Simulation summary

When Nb₁₂Mn₃Fe (#202) (element: Fe) is calculated with r2SCAN, contact part, the contact contribution to the magnetic hyperfine field at the Fe site is 3.6 T.